[r2SCAN+rVV10] 6-atom manganese nucleus on the clean TiC(100) surface, no chemical reaction with the support (remark: this method missed its lab check): ΔE(upright or heaped − flat-lying) = 0.22 eV
[HSE06+D3(BJ)//r2SCAN+rVV10] Mg_6 on clean β-Si3N4(0001), no chemical reaction with the support (remark: the same calculation in r2SCAN+rVV10 missed its lab check; an atom lies within the surface; the program warned about an electronic state; the surface is metastable, as it has a lower form; the flat form isn't level): ΔE(upright or heaped − flat-lying) = 0.96 eV
[PBEsol] Sn_6 on monolayer h-BN, no chemical reaction with the support (remark: the same calculation in r2SCAN+rVV10 missed its lab check): ΔE(upright or heaped − flat-lying) = -1.61 eV